Calculated properties

tetragonal ordered Ge0.25Si0.75 (I-42d) / r²SCAN / V/N 20.7 Å³/atom
orthorhombic Al3PSb2 (Imm2), +4.5% biaxial strain in the (001) plane / PBEsol+D3 / strain energy Es 26.93 meV/atom / mean in-plane normal stress in the tension-positive convention 3.516 GPa
rhombohedral As4Se3 (R-3m) / r²SCAN (remark: doubtful: it includes the strain energy of another functional's geometry) / E_f -0.05 eV atom⁻¹
monoclinic ordered ZrS1.5Se0.5 (Pm) / rVV10 / compression modulus 37 GPa
tetragonal Hf3Te2 (I4/mmm), +4.5% uniaxial strain along [100] / HSE06+D3(BJ) / electronic density of states near the Fermi level (within about 0.2 eV) 0.329 states/eV per atom / strain energy Es 18.57 meV/atom / σ (uniaxial, tension positive) 5.328 GPa
cubic Al2MoNaF6 (Fm-3m), on the lattice of NaMoTl2F6 / HSE / magnetic moment per atom 0.30 μ_B/atom
Cs3Ag3As2 (R-3m) / PET-OMAD-S (machine-learned potential) / E_f -0.33 eV atom⁻¹
rhombohedral Ga3Zn3Mo (R-3m) / GGA-PBEsol / resistivity ρ at 300 K 39.1 uOhm cm
BaAl2S4 (I422) / DD-r2SCANH / calculated minimum direct band gap 5.648 eV; vs observed: BaAl2S4 (cubic, Pa-3): band gap = 4.1 eV
trigonal SnAl2ZnO6 (P-3m1), +0.8% biaxial strain in the (0001) plane / MACE-MPA-0+D3(BJ) (machine-learned potential) / strain energy Es 1.386 meV/atom / mean in-plane normal stress in the tension-positive convention 2.436 GPa
tetragonal InCd2LiTe4 (I-42m) / PET-MAD-S 1.6+D3(BJ) (machine-learned potential) / E_f -0.67 eV atom⁻¹
FeSi-type AlPt, +3.6% uniaxial strain along [111], other dimensions held / MEAM (force field) / softest optical mode frequency at q = 0 (negative if unstable) 28.80 cm-1
Co2SnGe2 (P-3m1) / HSE12s+SOC / electronic density of states near the Fermi level (within about 0.2 eV) 0.352 states/eV per atom
HfNbCu (P4/nmm), on the lattice of HfMoCu / r²SCAN (remark: without LO-TO splitting) / highest Γ-point phonon frequency 255 cm-1
tetragonal SnCa3Se4 (P4/mmm), -1.6% biaxial strain in the (001) plane / r²SCAN / V/N 25.9 Å³/atom
LaPbSbO6 (P312), at 5 GPa / GW (G0W0@HSE06) / calculated minimum direct band gap 4.698 eV